Simulation summary

When AgAuSnTiTe<sub>4</sub> (space group C2) is calculated with DFT-r2SCAN, the mixing energy relative to Ag<sub>2</sub>SnTiTe<sub>4</sub> and Au<sub>2</sub>SnTiTe<sub>4</sub> in the Fmm2 structure is 0.978 meV per atom.